Computed values

When YHfAl in P4/nmm is calculated with DFT (r2SCAN), the resistivity times mean free path along worst axis is 23.6 ×10⁻¹⁶ Ω m².
We ran r2SCAN shifted to the HSE06 gap on Pr2WN4 in Fddd and found that its refractive index at long wavelengths is 2.55, its electronic permittivity is 6.49, its refractive index at 589 nm is 2.71, its birefringence at long wavelengths is 0.110, its birefringence at 589 nm is 0.121 and its onset of direct absorption at 1 per μm is 2.55 eV.
We ran r2SCAN+rVV10 on CrAmO6 in C2 and found that its electrons per atom (filled shells, O 2p) is 4.4 and its band centre from the valence band top (filled shells, O 2p) is -2.57 eV.
When Zr2IrPd in P21/m is calculated with DFT (r2SCAN), the reflectance (450 nm) is 48 %, the reflectance (550 nm) is 52 %, the reflectance (633 nm) is 52 % and the reflectance (650 nm) is 53 %.
When TlBeInF4 in P21/m is calculated with DFT (r2SCAN), the volume is 17 Å³ per atom.
When Rb3PrPm2Te6 in C2/m is calculated with r2SCAN+rVV10 shifted to the HSE06 gap, the refractive index at long wavelengths is 2.48, the electronic permittivity is 6.16, the refractive index at 589 nm is 2.82, the birefringence at long wavelengths is 0.169, the birefringence at 589 nm is 0.320 and the onset of direct absorption at 1 per μm is 2.65 eV.
When Ca3Rh7B2 in R-3m is calculated with DFT (r2SCAN), the resistivity times mean free path along worst axis is 20.7 ×10⁻¹⁶ Ω m².
When CoV3(PO4)6 in P1 is calculated with r2SCAN+U shifted to the HSE06 gap, the refractive index at 589 nm (at 44° from c) is 2.46, the refractive index at 589 nm (at 39° from b) is 2.50 and the refractive index at 589 nm (at 17° from a) is 2.54.
We ran DFT (r2SCAN) on LaYAg in Cmcm and found that its formation energy is -0.2 eV per atom.
We ran r2SCAN+U on BaYCrO4 in Pnma and found that its shear modulus is 79.1 GPa, its Young's modulus is 200 GPa, its Poisson ratio is 0.27, its density is 6.01 g/cm³, its hydrostatic bulk modulus is 143 GPa and its universal anisotropy index is 0.14.
When Ti2Nb2Mo3 in C2/m is calculated with DFT (r2SCAN), the absorption of a small sphere in water (400 to 700 nm) is 11 μm²/μm³ and the absorption of a small sphere in water (700 to 1350 nm) is 3.5 μm²/μm³.
When PdAsS in P213 is calculated with DFT (r2SCAN), the mean Bader basin volume (Pd) is 16.5 Å³, the mean Bader basin volume (As) is 17.8 Å³ and the mean Bader basin volume (S) is 19.5 Å³.
We ran r2SCAN+rVV10 shifted to the HSE06 gap on Ba2SnS4 in Pna21 and found that its refractive index at 589 nm (along a) is 2.32, its refractive index at 589 nm (along b) is 2.30 and its refractive index at 589 nm (along c) is 2.31.
We ran DFT (r2SCAN) on Tl3AgCr4O14 in C2/c and found that its field gradient Vzz (Ag) is -3.15 ×10²¹ V/m² and its field gradient's asymmetry (Ag) is 0.33.
We ran DFT (r2SCAN) on YNiAl2 in Cmcm and found that its states at the Fermi level is 0.38 per eV per atom.
When Mg16ZnAl12 in Cm is calculated with DFT (r2SCAN), the resistivity times mean free path along worst axis is 20.3 ×10⁻¹⁶ Ω m².
When Sr6Ag2Ga in Fmmm is calculated with DFT (r2SCAN), the field gradient Vzz (Ag) is -1.10 ×10²¹ V/m², the field gradient's asymmetry (Ag) is 0.76, the field gradient Vzz (Ga) is -0.68 ×10²¹ V/m², the field gradient's asymmetry (Ga) is 0.57, the quadrupole coupling size (Ga) is 2.83 MHz and the highest NQR line (Ga) is 1.49 MHz.
When CsGdZnSe3 in Cmcm is calculated with r2SCAN+rVV10, the magnetic moment is 0.0 μB per atom.
When Mg2ZnAl9 in P4/mmm is calculated with DFT (r2SCAN), the plasma frequency is 9.39 eV, the rms Fermi velocity is 12.6 ×10⁵ m/s, the resistivity times mean free path is 7.31 ×10⁻¹⁶ Ω m², the lowest plasma frequency is 8.91 eV, the highest plasma frequency is 9.63 eV and the resistivity times mean free path along best axis is 6.98 ×10⁻¹⁶ Ω m².
When Rb2TiW3O12 in C2 is calculated with hybrid DFT (HSE06), the calculated least direct gap is 4.34 eV, the calculated band gap with spin-orbit coupling is 4.23 eV and the calculated least direct gap with spin-orbit coupling is 4.31 eV.
We ran DFT (r2SCAN) on Cs3Mn2H9 in P63/mmc and found that its electrons per atom (filled shells, Cs 5p) is 6.0, its band centre from the valence band top (filled shells, Cs 5p) is -8.83 eV, its electrons per atom (filled shells, Mn 3d) is 5.4, its band centre from the valence band top (filled shells, Mn 3d) is -3.11 eV, its electrons per atom (filled shells, H 1s) is 1.4 and its band centre from the valence band top (filled shells, H 1s) is -3.15 eV.
We ran hybrid DFT (HSE06) on PrPmV2O8 in I-4m2 (remark: 4f levels left out) and found that its calculated band gap is 4.5 eV.
When SrRhIrGe2 in P4/nmm is calculated with DFT (r2SCAN), the bulk modulus is 128 GPa.
We ran r2SCAN+rVV10 on Cs2Cu2ZrS4 in C222 and found that its volume is 25 Å³ per atom.